First-principles data

With a mean-field microkinetic model on RPBE//rev-vdW-DF2 (worse than guessing on published processes), we obtain for Ir thermal ALD on Ir(111) with Ir(Me-amd)(CO)2 precursor and HCHO co-reactant (doses: 10 Pa for 2 s then 100 Pa for 10 s, with 5 s purges, Me-amd: N,N'-dimethylacetamidinate) (remark: this model missed its lab check; the model has no sink for the precursor's carbon, so any that stays limits growth; unlimited, CVD-like growth from an endless supply of gas, with solid C favoured; not yet steady) a net growth per cycle (GPC) of Ir at 200 °C of 0.19 atoms/nm².